DFT results

Task: estimate the r2SCAN+D3(BJ)-ATM+SOC result for hexagonal BaPdO3 (P6_3mc, no. 186) (uniaxial strain ∥ [11-20]: +2.4%).
Answer: E(ε) − E(0) 2.822 meV/atom and σ (uniaxial, tension positive) 2.464 GPa

Task: estimate the HSE06 hybrid DFT result for trigonal KIrS2 (P-3m1, no. 164).
Answer: formation energy from the elements -0.87 eV atom⁻¹

Task: estimate the DFT (PBEsol) result for cubic NaCaAlH6 (F-43m, no. 216).
Answer: static relative permittivity 15.4

Task: estimate the HSE06 hybrid DFT result for monoclinic FeRu2Co3Ga6 (C2/m, no. 12).
Answer: DOS within ~0.4 eV of E_F 0.279 states/eV per atom and FeCoGa2–RuCoGa2 mixing energy (P4/mmm endmembers as reference) 97.85 meV/atom

Q: What does AM05 give for orthorhombic YMn2Si2 (Fmmm, no. 69)?
A: The net magnetic moment μ is 0.73 μB per atom.

Q: What does DFT (PBEsol) give for MgCdS2 (Pmmn)?
A: The direction-averaged optical dielectric constant is 7.187 and the long-wavelength refractive index n_∞ averaged over polarisation directions is 2.681.

Q: What does DFT (PBEsol) give for orthorhombic In4GaAs5 (Imm2, no. 44) (uniaxial strain ∥ [100]: -1%)?
A: The volume is 26.9 A^3/atom.

Task: estimate the DFT (PBEsol) result for orthorhombic SiSeS (I2_12_12_1, no. 24).
Answer: bulk modulus B_0 25 GPa

Task: estimate the PET-OMat-S (machine-learned potential) result for gupeiite (Fe3Si) (uniaxial strain ∥ [001]: -2.4%).
Answer: lowest zone-center optical phonon frequency (negative if imaginary) 250.9 cm-1

Task: estimate the EV93 result for Ca2SiSe2S2 (Cc).
Answer: electron effective mass 0.68 m_0

Task: estimate the r2SCAN-L result for CdSn2Se2Te (P3m1) (+1.5% biaxial strain in the (0001) plane).
Answer: volume 28.2 A^3/atom

Task: estimate the r2SCAN meta-GGA result for SrAl2S2Se2 (Cccm).
Answer: volume 25.5 A^3/atom